According to DFT (r2SCAN), tetragonal TaNb₄Mn₅ (P4/mmm, no. 123) has a mean atomic volume of 14.2 A^3/atom.

According to r2SCAN+rVV10, orthorhombic K₃TaSe₂S₂ (Fmm2, no. 42) has a mean atomic volume of 30.1 A^3/atom.

According to DFT (r2SCAN), Ca2CuAu3Al4 (P-4m2) has a mean atomic volume of 19.5 A^3/atom.

At the DFT (r2SCAN) level, LaPd2F8 (C2/m) shows a mean atomic volume of 14.9 A^3/atom.